Computed values

rhombohedral NaSr3Ir2Ta2O12 (R-3)
functional: r2SCAN meta-GGA
maximum local magnetic moment: 0.23 Bohr magnetons
magnetisation μ0M: 0.05 T
magnitude of the spin polarization at the Fermi level: 84 %
ferromagnetic stabilization energy relative to the lowest competing magnetic order: 12.3 meV per magnetic atom

Ca2MgSc2HfO8 (P21/c)
functional: r2SCAN meta-GGA
net magnetization: 0.00 μB per atom